First-principles data

compound & case & method & remark & ΔE_mix vs. isostructural 2D CrSiTe3 and 2D CrSiS3 [meV per atom] \\
\hline
ordered CrSiTe0.5S2.5 & isolated sheet & SevenNet-l3i5 (machine-learned potential) & not the ground state; doubtful: the cell and its end members may not have kept one structure & 28.53 \\